crystal; symmetry; case; functional; energy of substitution [eV]
W₂MoS₅Te; No. 156; As_S defect (site 2 of 5), 1 out of 20; SevenNet-l3i5+D3(BJ) (machine-learned potential); 1.55